{"compound": "Ga2Al4P3Sb3", "space_group": "P-4m2", "system": "P-4m2 order with 44% unlike pairs", "method": "GGA-PBEsol", "enthalpy of formation [eV per atom]": -0.24}
{"compound": "Rn", "space_group": "Fm-3m", "method": "PET-MAD-S 1.6+D3(BJ) (machine-learned potential)", "volume [Å³/atom]": 66.5}
{"compound": "Ag3AlGa2S6", "space_group": "P31m", "system": "P31m order with 33% unlike pairs", "method": "HSEsol", "energy at which optical absorption first reaches 10 per micrometre [eV]": 2.961, "R(589 nm) [%]": 25.63, "refractive index at 589 nm": 3.051, "k (589 nm)": 0.010, "refractive index at 193 nm": 2.519, "k (193 nm)": 1.715}
{"compound": "C10H16N2O3Te4", "space_group": "C2/c", "method": "rVV10", "average electron effective mass [m0]": 3.98}
{"compound": "Pt4Cu3", "space_group": "I4/mmm", "system": "on the lattice of Au4Cu3", "method": "GGA-PBEsol", "incompressibility [GPa]": 144}
{"compound": "ordered Na0.5Li0.5VS2", "space_group": "P-3m1", "method": "r2SCAN+D3(BJ)", "remark": "doubtful", "static k value": 17.0}
{"compound": "NiAg4", "space_group": "Immm", "method": "SevenNet-l3i5 (machine-learned potential)", "volume [Å³/atom]": 16.8}
{"compound": "La2CdO4", "space_group": "Cmce", "method": "GGA-PBEsol", "median energy of optical transitions [eV]": 7.236}